Computed values

ordered AgTe0.5SeS0.5 (Cc); r2SCAN+rVV10; E_form -0.1 eV atom⁻¹
CsRbTiBr6 (P312); r2SCAN+rVV10; E_form -1.6 eV atom⁻¹
HfFeCoIn (F-43m); DFT-r2SCAN; E_form -0.1 eV atom⁻¹
Ca2PdAs (P2_1/m); DFT-r2SCAN; E_form -1.0 eV atom⁻¹
CaAgAsO4 (I-4); DFT-r2SCAN; E_form -1.7 eV atom⁻¹
Y7Pd2Pt2 (Imm2); DFT-r2SCAN; E_form -0.8 eV atom⁻¹
YMg3Rh (P2_1/m); DFT-r2SCAN; E_form -0.4 eV atom⁻¹
YTa2Fe9 (R-3m); DFT-r2SCAN; E_form 0.0 eV atom⁻¹